Compound & Case & Functional & Remark & Result \\
\hline
zincblende carborundum & O atom occupying a C lattice site (OC), q = +1, spin S = 1/2 & hybrid DFT (HSE06) & - & distance from O to Si (the 4 nearest Si) 2.00 Å; stretching force constant between O and Si (the 4 nearest Si) -2.7 eV/Å² \\
lutetium-doped wurtzite Al$_{0.67}$Sc$_{0.33}$N (16.7% of cation sites) & zero stress, single Al$_{24}$Sc$_{16}$Lu$_8$N$_{48}$ SQS, lowest-energy unconstrained switching path found, 48 f.u. reversed & DFT (r2SCAN) & not checked against measurements & switching barrier 45.8 meV per formula unit \\